Simulation summary

## Pd₆Au₅In in No. 71
r2SCAN meta-GGA results
density of states within about 0.4 eV of the Fermi level: 0.416 states/eV per atom